crystal & symmetry & theory & enthalpy of formation [eV per atom] \\
\hline
Y₃Mg₃RhCuAg & No. 174 & DFT-r2SCAN & -0.4 \\
CsLi₃Np₂S₆ & No. 12 & r2SCAN+rVV10 & -1.6 \\
TlCaBiI₆ & No. 149 & r2SCAN+rVV10 & -1.0 \\
C₇HClKNO₄ & No. 14 & r2SCAN+rVV10 & -0.6 \\
CaPbZnCl₆ & No. 163 & r2SCAN+rVV10 & -1.8 \\
Nb₃Mo₃Al₂ & No. 155 & DFT-r2SCAN & -0.3 \\
YPt5 & Cmmm & DFT-r2SCAN & -0.7 \\
Pb2Cu(BO3)2 & P21/c & r2SCAN+U & -1.9 \\
Sr₂PdGa₂ & No. 12 & DFT-r2SCAN & -0.6 \\
BaAuSn2Ge & I4mm & DFT-r2SCAN & -0.5 \\
ordered SnTe₀.₂Se₀.₈ & No. 12 & r2SCAN+rVV10 & -0.4 \\
CoMnFe(PO₄)₃ & No. 6 & r2SCAN+U & -2.1 \\
Na8ZrP4 & Fd-3m & DFT-r2SCAN & -0.7 \\
HfPdAu & No. 65 & DFT-r2SCAN & -0.8 \\
Ba2AlZrS5 & Cmc21 & r2SCAN+rVV10 & -2.0 \\
BiPaV₂O₈ & No. 119 & DFT-r2SCAN & -2.7 \\
IrNb₃S₈ & No. 12 & r2SCAN+rVV10 & -1.0 \\
Y₆As₂Te₃Se & No. 12 & r2SCAN+rVV10 & -1.8 \\
Sc₅N₄ & No. 166 & DFT-r2SCAN & -1.9 \\
AcBi₂O₄Br & No. 123 & DFT-r2SCAN & -2.1 \\
Bi₁₂PtCl₁₂ & No. 1 & r2SCAN+rVV10 & -0.8 \\
Fe3At8 & C2/m & r2SCAN+rVV10 & -0.1 \\
In₅Pb₃ & No. 123 & DFT-r2SCAN & 0.0 \\
CaCdUF₈ & No. 119 & r2SCAN+U & -3.6 \\
La₆Ga₂C & No. 14 & DFT-r2SCAN & -0.4 \\
Ba6As2PO & P21/c & r2SCAN+rVV10 & -1.5 \\
PbGa₂Cl₂F₆ & No. 164 & r2SCAN+rVV10 & -2.4 \\
Hf₂ZrNi₄As₄ & No. 6 & DFT-r2SCAN & -0.8 \\
La₈PdGa₂ & No. 12 & DFT-r2SCAN & -0.4 \\
RaCrF₄ & No. 140 & r2SCAN+U & -3.4 \\
Zr₄Al₃ & No. 191 & DFT-r2SCAN & -0.5 \\
Tl3NpF7 & Cm & DFT-r2SCAN & -2.9 \\